Crystal, Symmetry, Functional, Result
TiPt7Ge2, I4/mmm, r2SCAN meta-GGA, ⟨ε_2^inter⟩ (800–2500 nm) 32
MgIn4Sn5, P4/mmm, r2SCAN meta-GGA, 5p orbital population per Sn atom (occupied states) 2.5; centroid of the occupied Sn 5p PDOS (E_F = 0) -3.01 eV
monoclinic Cd2TeO5, #15, r2SCAN meta-GGA, ⟨q_Bader⟩(Cd) 1.38 e; ⟨q_Bader⟩(Te) 3.43 e; ⟨q_Bader⟩(O) -1.24 e
monoclinic Na2Zn2TeO6, #12, r2SCAN meta-GGA, bandgap pressure coefficient α_P 50.0 meV/GPa; calculated V(dE_g/dV) -4.08 eV; calculated change in the smallest direct energy gap per unit volumetric strain -4.05 eV; incompressibility K 81.5 GPa
triclinic C15H18N2O3, #2, r²SCAN+rVV10, 2p orbital population per C atom (occupied states) 2.7; occupied C 2p band centre relative to the VBM -5.37 eV; 1s orbital population per H atom (occupied states) 0.6; occupied H 1s band centre relative to the VBM -5.57 eV; 2p orbital population per O atom (occupied states) 4.4; occupied O 2p band centre relative to the VBM -4.27 eV
hexagonal ZrAlB4, #191, r2SCAN meta-GGA, real part ε_1 of the complex permittivity for 633 nm light 2.8; imaginary permittivity ε″ at 633 nm 13
rhombohedral Mg4CuAu3, #166, r2SCAN meta-GGA, K_0 88 GPa
tetragonal Ti2FeNiRh2Al2, #115, r2SCAN meta-GGA, maximum sphere-projected spin moment 1.30 Bohr magnetons